{"formula": "Ba2ZrS2Te2", "sg": "I4/mmm", "xc": "DFT-r2SCAN", "remark": "without LO-TO splitting", "highest phonon wavenumber at q = 0 (without LO–TO splitting) [cm-1]": 306}
{"formula": "BaMgInSn2", "sg": "I-4m2, no. 119", "xc": "DFT-r2SCAN", "remark": "without LO-TO splitting", "highest phonon wavenumber at q = 0 (without LO–TO splitting) [cm-1]": 198}
{"formula": "Hg4SSeTe2", "sg": "Amm2", "xc": "DFT-r2SCAN", "enthalpy of formation [eV atom⁻¹]": -0.2}
{"formula": "In8PAs7", "sg": "R3m, no. 160", "xc": "DFT-PBEsol", "c44 [GPa]": 23.71, "ν_VRH": 0.295, "empirical Vickers hardness estimate [GPa]": 4.072, "polycrystalline P-wave velocity [km/s]": 4.109, "S-wave velocity of the polycrystalline material [km/s]": 2.215, "elastic-constant Debye temperature TD [K]": 242.9}